First-principles data

Task: estimate the DFT-PBEsol result for TiO2:Sb,N (rutile, 2 Sb_Ti + 2 N_O in 8 f.u.) (clamped single-domain crystal at 0 K, lowest-energy atomic arrangement found, optimized at zero stress, space group Cm, referred to ideal rutile axes a ≤ b) (remark: the same calculation in r2SCAN+rVV10 missed its lab check; functionals disagree on whether it's polar; seems to include a switch that may be irreversible; the cell is polar, so this may be a frozen ferroelectric's response; undoped rutile TiO2 comes out much too soft).
Answer: b-axis relative permittivity between −1 and +1 MV/cm 189, induced polarization along b at 1 MV/cm (stiffer sense) 10.26 μC/cm², stored energy density at 1 MV/cm along the b axis for the stiffer field polarity 4.36 J/cm³, induced polarisation along the b axis at 1 MV/cm (softer polarity) 22.99 μC/cm² and stored energy density at 1 MV/cm along the b axis for the softer field polarity 5.59 J/cm³

Task: estimate the r2SCAN-D4/SMD//B3LYP-D4 with no outer waters result for the aqueous conversion of [Zn(C3H4N2)(OH)(H2O)3]⁺ (trigonal bipyramidal, singlet, ligand bound by 1 ring N, protonated at ring N) to [Zn(C3H4N2)(OH)(H2O)2]⁺ (tetrahedral, singlet, ligand bound by 1 ring N, protonated at ring N) (balanced by liquid water; ligand, in any protonation state: pyrazole) (remark: not checked against measurements).
Answer: change in standard Gibbs free energy at 25 °C 3.0 kJ/mol

Q: What does r2SCAN (VASP) give for Ca_Au at the (111) intrinsic stacking fault in Au (Fm-3m)?
A: The V_rel (far from the fault) is 7.3 Å^3.

Q: What does r2SCAN+rVV10 give for Ti-doped Pbcn Hf0.5Zr0.5O2 (6.25 cat.% Ti) (on a (001) polar-phase template at -1% epitaxial strain, in its own energetically favored orientation, one Hf15Zr15Ti2O64 quasirandom configuration) (remark: not checked against measurements)?
A: The total energy difference with respect to the Pca2_1 ferroelectric film is 56.4 meV per formula unit.

Q: What does r2SCAN+rVV10 give for an individual Ir atom on an uncovered AlN(10-10) substrate?
A: The shortest distance to an N atom at the most stable adsorption site is 2.06 angstrom, the vertical distance above the outermost atom of the clean surface, at the minimum-energy site is 1.50 angstrom, the q_Bader at the most stable adsorption site is -0.53 e and the Hirshfeld spin moment (absolute value) of the adsorbed atom at its global-minimum adsorption site is 0.85 μB.

Q: What does RPBE on rescaled r2SCAN geometries give for the Cu_Al + O_i defect complex in Al (Fm-3m) (supercell, N_sites = 108) (remark: not checked against measurements; takes r2SCAN's k-mesh correction, which is too large for this functional; may not be converged with the k-mesh; only an order of magnitude, with no vibrational entropy)?
A: The base-10 logarithm of the mass-action constant for pair formation at 100 °C (dilute solution, concentrations per host atom) is 1.8 and the base-10 logarithm of the mass-action constant for pair formation at 400 °C (dilute solution, concentrations per host atom) is 1.6.

Q: What does r2SCAN+rVV10 give for a surface Ru atom (bonded to H and 9 Ru, and to Si of the adsorbate; 1.1 Å below the adsorbate-free surface's top heavy atom) beside intact adsorbed SiH3 on Ru(0001)-(2×2) with 0.25 ML of O in hcp sites (surface coverage 0.99 nm⁻²) (remark: at best metastable, as a reacted form is lower)?
A: The Ru-H bond distance is 1.72 angstrom, the length of the shortest ruthenium–ruthenium bond is 2.61 angstrom, the maximum bond distance r_max(Ru–Ru) is 2.75 angstrom and the d(Ru–Si_ads) is 2.46 angstrom.

Task: estimate the transition-state theory on optB88-vdW//r2SCAN+rVV10 result for the reaction O-H* + Ru(EtCp)(dmpd) → O-Ru(EtCp)* + Hdmpd (Ru(EtCp)(dmpd) = (2,4-dimethylpentadienyl)(ethylcyclopentadienyl)ruthenium) on a-TiO2 (4.1 OH/nm²) (at a gas pressure of 10 Pa, in a 1.46 nm² simulation cell) (remark: not checked against measurements; one patch of a glass that a learned potential made).
Answer: E_a for desorption of the gaseous product (Arrhenius, 250 °C) 1.78 eV and log10 of the rate coefficient for desorption of the gaseous product in s⁻¹ at 250 °C 3.1

Q: What does rev-vdW-DF2 give for F adatom on clean Ag(111) (coverage of 0.87 nm⁻²)?
A: The shortest bond from adsorbate F to surface Ag is 2.32 angstrom.

Q: What does RPBE on rescaled PBEsol geometries give for a (132)-oriented NiSi2 surface (fluorite-type, no reconstruction, stepped surface with (111) terraces ending in a full Si-Ni-Si layer, edge termination ranked third in stability by PBEsol at the midpoint of the chemical potential range, minimum coordination number 4 (on Ni), Si-deficient by 1 atom per period with respect to the crystal and its terraces) (remark: not checked against measurements)?
A: The work function Φ is 4.43 eV.

Task: estimate the r2SCAN ΔSCF result for the metal atom (of those within 4 Å) whose 1s level changes most at an O vacancy (charge +2) in amorphous InGaZnO4 of low density (5.24 g/cm³) (remark: not checked against measurements; a learned potential made the glass; without the cell's charged background, about 0.2 eV higher per unit of positive charge; some sites include a lasting rearrangement of the glass).
Answer: site-averaged Ga 2p CLS (7 Ga sites, site BE minus mean Ga BE in the defect-free film) 0.62 eV, Ga 2p CLS (min. of 7 Ga sites, site BE minus average Ga BE in the defect-free film) -0.56 eV and Ga 2p binding energy minus its mean over Ga atoms in the defect-free film, highest of 7 sites where the atom in question is Ga 1.62 eV

Q: What does ωB97X-D3(BJ) give for gaseous AcOMe⁺ (doublet, cation of: methyl acetate)?
A: The ZPE is 2.410 eV.

Q: What does DD-PBE0 on HSE06 geometries give for the N_O defect in ordered Hf0.5Zr0.5O2 (Pc) (polar orthorhombic phase, Hf and Zr in alternate (001) planes, charge 0, spin 1/2, on the O site with 2 Hf and 1 Zr at a mean 2.11 Å, about C1 symmetry, nucleus: O with 2 Zr at 2.13 to 2.26 Å and 2 Hf at 2.14 to 2.24 Å, 2.78 Å from the atom with the most spin) (remark: this charge is never the stable one)?
A: The ¹⁷O isotropic hyperfine coupling constant is -11.1 MHz, the anisotropic ¹⁷O hyperfine coupling constant b (A∥ = a + 2b) is -4.49 MHz, the electric quadrupole interaction constant eQV_zz/h of O-17 is -1.56 MHz and the atomic spin population (Voronoi partitioning) is 0.026 electrons.

Q: What does HSE06 on r2SCAN geometries give for an O atom (neighbours Zn at 1.92 Å (which has 4 O), Zn at 2.01 Å (3 O), Zn at 2.07 Å (4 O), Zn at 2.13 Å (4 O); 2.49 Å from the defect) at an O vacancy (charge 0; the missing O was bonded to 1 In and 3 Zn; nearest metals In at 1.6 Å, Zn at 1.8 Å, Zn at 2.3 Å, Zn at 2.4 Å and Ga at 3.6 Å) in amorphous indium gallium zinc oxide with an atomic ratio of In:Ga:Zn = 1:1:2 (remark: such values missed their lab check; a learned potential made the glass; the sign means little, as η is near 1)?
A: The ¹⁷O C_Q is 1.71 MHz and the η (EFG) is 0.89.

Q: What does rev-vdW-DF2 give for SiCl3N(C(CH3)(NCH3))(CH3) adsorbed on Si-terminated MnP-type RhSi(011) (axes b < a < c) (remark: a lower, chelated state may have been missed)?
A: The shortest N–Si bond length between adsorbate and surface is 1.94 angstrom, the longest intra-adsorbate C-N bond length is 1.49 angstrom, the r(C–C) within the adsorbate is 1.50 angstrom, the internal N-Si bond length of the adsorbate is 1.76 angstrom and the longest intra-adsorbate Si-Cl bond length is 2.05 angstrom.

Q: What does r2SCAN+rVV10 give for a substrate-free ZrO2 film 5 cation layers thick, cut parallel to the (-111) plane of the monoclinic P21/c crystal (clean surface, 2×1 supercell) (remark: not checked against measurements)?
A: The surface energy σ (mean of both faces) is 1.36 J/m^2, the E_rel (reference: bulk monoclinic P21/c) is 377.6 meV per cation and the magnitude of the vacuum potential step across the slab is 0.00 eV.